Crystal & Symmetry & Method & States at the Fermi level [per eV per atom] \\
\hline
CaCuSi$_{2}$ & #63 & DFT (r2SCAN) & 0.26 \\
Y-124 (Ba$_{2}$YCu$_{4}$O$_{8}$) & - & DFT (r2SCAN) & 0.15 \\